DFT results

Crystal; System; Functional; Remark; Coadsorption energy E_coads of both reactant molecules (negative = bound) [eV]; E_rxn (non-interacting products minus non-interacting reactants) [eV]; Reaction energy ΔEr (free reactants to adsorbed products, desorption excluded) [eV]; E_des (both gaseous products together) [eV]
α-SiO2 (quartz) (10-10) with 7.6 vicinal Si–OH per nm²; "etch step (*O)SiF3 + HF(g) + H2O(g) → *OH + H2O(g) + SiF4(g) (HF breaking the last Si-O back bond, with H2O as the proton's relay; once the site has reacted with 2 HF), 1.31 nm² cell"; HSE06-D3(BJ)//r2SCAN+rVV10 with a ωB97M-V cluster correction; not checked against measurements; -1.20; -0.15; -0.72; 0.57